Computed values

According to r²SCAN+rVV10, a free-standing ZrO$_{2}$ slab (parent phase: monoclinic P21/c, orientation: ($\bar{1}$11), cation layers: 6) (with 2 H2O taken up on each face per 44 Å² cell) (remark: the same calculation in HSE06 missed its lab check; sensitive to the arrangement of H; the k-mesh can miss a band edge) has an average bulk-referenced IP of the two surfaces of 6.62 eV.
According to one-shot HSE06 on r²SCAN+rVV10 orbitals and geometries, a free-standing (101) film of 5 cation layers cut from tetragonal (P42/nmc) Hf0.5Zr0.5O2 (indexed on a 3.6 × 3.6 × 5.2 Å cell, Hf and Zr in alternate planes, 2×1 cell, bare) (remark: this method missed its lab check; the k-mesh can miss a band edge) has an average bulk-referenced IP of the two surfaces of 8.34 eV.
At the HSE06 on r²SCAN+rVV10 geometries level, a free-standing (110) film of 8 cation layers cut from monoclinic (P21/c) HfO2 (with 1 × (3 O replaced by 2 N) on each face per 38 Å² cell) (remark: not checked against measurements; the k-mesh can miss a band edge) shows a two-surface average ionization energy (IE) of 6.03 eV, a depth of the conduction band minimum below the vacuum level, averaged over both faces of 1.56 eV and a computed band gap (counting any surface states) of 4.46 eV.
According to one-shot HSE06 on r²SCAN+rVV10 orbitals and geometries, a free-standing (100) film of 8 cation layers cut from rock salt (Fm-3m) ZnO (bare) (remark: not checked against measurements; the k-mesh can miss a band edge) has a two-surface average ionization energy (IE) of 6.20 eV, a depth of the conduction band minimum below the vacuum level, averaged over both faces of 3.63 eV and a computed band gap (counting any surface states) of 2.57 eV.
According to one-shot HSE06 on r²SCAN+rVV10 orbitals and geometries, a freestanding (0001)-oriented film of wurtzite GaN (P63mc, 2 cation layers thick) (2×2 cell, with 3 × (OH⁻ added on the positive face and H⁺ added on the negative face) per 35 Å² cell) (remark: this method missed its lab check; sensitive to the arrangement of H; the k-mesh can miss a band edge) has an IE from the bulk valence band edge (P⁺ face) of 7.36 eV and an ionization energy from the bulk VBM at the negative polar surface of 5.03 eV.
At the r²SCAN+rVV10 level, a free-standing (110) film of 12 cation layers cut from zinc blende (F-43m) AlN (indexed on a 4.4 × 4.4 × 4.4 Å cell, bare) (remark: the same calculation in HSE06 missed its lab check; the k-mesh can miss a band edge) shows an average bulk-referenced IP of the two surfaces of 6.44 eV.
According to one-shot HSE06 on r²SCAN+rVV10 orbitals and geometries, a free-standing SnO$_{2}$(001) thin film (rutile, P42/mnm, 16 cation layers) (bare) (remark: not checked against measurements; the k-mesh can miss a band edge) has a two-surface average ionization energy (IE) of 7.50 eV.
According to HSE06 on r²SCAN+rVV10 geometries, c-CeO$_{2}$(111) (fluorite, Fm-3m, free-standing slab, 2 cation layers) (bare) (remark: this method missed its lab check; the k-mesh can miss a band edge) has an average bulk-referenced IP of the two surfaces of 7.30 eV.
According to one-shot HSE06 on r²SCAN+rVV10 orbitals and geometries, an unsupported (11$\bar{2}$0) slab of corundum-type α-Al$_{2}$O$_{3}$ (space group R$\bar{3}$c) containing 5 cation layers (indexed on a 4.8 × 4.8 × 13.0 Å cell, bare) (remark: not checked against measurements; the k-mesh can miss a band edge) has a two-surface average ionization energy (IE) of 8.11 eV, a depth of the conduction band minimum below the vacuum level, averaged over both faces of 3.07 eV and a computed band gap (counting any surface states) of 5.04 eV.
According to r²SCAN+rVV10, a free-standing (110) film of 4 cation layers cut from rutile (P42/mnm) TiO2 (at -2% biaxial strain, bare) (remark: not checked against measurements; the k-mesh can miss a band edge) has a two-surface average ionization energy (IE) of 7.88 eV, a depth of the conduction band minimum below the vacuum level, averaged over both faces of 5.33 eV and a computed band gap (counting any surface states) of 2.54 eV.
According to r²SCAN+rVV10, a Pca2_1 HfO$_{2}$ (100) slab in vacuum (6 cation layers) (polar axis c, 1×2 cell, bare, doped with 2 La for Hf and 1 O vacancy per 51 Å² cell, dopants in the second cation layer) (remark: not checked against measurements; includes a move of the O vacancy to the surface; the k-mesh can miss a band edge) has an ionization potential (IP) at the face nearest the dopants of 7.61 eV, an E$_{vac}$ − E$_{VBM}$ at the far surface of 7.68 eV, a depth of the conduction band minimum below the vacuum level of the face near the dopants of 3.43 eV, an electron affinity χ on the far side of the film of 3.50 eV and a computed band gap (counting any surface states) of 4.18 eV.
At the one-shot HSE06 on r²SCAN+rVV10 orbitals and geometries level, a free-standing (101) film of 6 cation layers cut from tetragonal (P42/nmc) HfO2 (indexed on a 3.6 × 3.6 × 5.2 Å cell, 1×2 cell, bare, doped with 1 Si for Hf per 89 Å² cell, dopants in the middle layers) (remark: not checked against measurements; the k-mesh can miss a band edge) shows a two-surface average ionization energy (IE) of 7.91 eV, a depth of the conduction band minimum below the vacuum level, averaged over both faces of 1.84 eV and a computed band gap (counting any surface states) of 6.07 eV.